[HSE06 hybrid DFT] Ti4Rh4As3P (Pm, monoclinic): cell volume per atom = 14.4 Å3/atom
[PBEsol+SOC] ZrCo2Ga (Fm-3m, cubic), at the lattice parameters of ZrPd2Ga: average DOS within approximately ±0.2 eV of the Fermi level = 0.515 states/eV per atom, largest atomic spin magnetic moment = 0.690 μB, maximum absolute local orbital moment = 0.030 μB
[r2SCAN meta-GGA] TiRuSi (Pnma, orthorhombic), -4.5% (001) biaxial strain, out-of-plane dimension fixed: nearest-neighbor distance averaged over all atoms = 2.418 Å, d_min(Ru–first shell) = 2.325 Å, maximum first-shell Ru–neighbour separation r_max = 2.359 Å
[HSE06 hybrid DFT] ScFeC2 (Amm2, orthorhombic): calculated bandgap = 0.00 eV
[r2SCAN meta-GGA] SrMgAg5 (I-4m2, tetragonal): a-axis length = 7.265 Å, unit-cell edge length c = 5.485 Å, mass density = 7.472 g/cc, nearest-neighbor distance averaged over all atoms = 2.842 Å, d_min(Mg–first shell) = 2.743 Å, maximum first-shell Mg–neighbour separation r_max = 2.968 Å
[EAM (force field)] FeCo2Ni (P4/mmm): G_H = 57.12 GPa, E_VRH = 153.2 GPa, elastic stiffness coefficient c11 = 191.9 GPa, elastic stiffness coefficient c12 = 144.8 GPa, elastic stiffness coefficient c13 = 146.6 GPa, elastic stiffness coefficient c33 = 190.1 GPa
[PET-OMAD-S (machine-learned potential)] Al6N5As (R3): cell volume per atom = 12.1 Å3/atom
[PET-OMat-S (machine-learned potential)] Ti3VC2P2 (P-6m2, hexagonal), P-6m2-ordered, unlike-pair fraction 20%: transverse elastic wave velocity in the polycrystal = 5.213 km s⁻¹, elastic Debye temperature θ_D = 745.9 K